## bilayer of α-In2Se3-type Ga2S3 (fourfold side down) sliding from AbBcA BcCaB to AbBcA CaAbC stacking, sites lettered from the bottom, anions in capitals
r2SCAN+rVV10 results
remark: not checked against measurements; a change to the β form may be easier than sliding
sliding barrier (out of AbBcA BcCaB stacking): 14.92 meV per unit cell
sliding barrier per area (out of AbBcA BcCaB stacking): 1.334 meV/Å²
sliding barrier (out of AbBcA CaAbC stacking): 14.25 meV per unit cell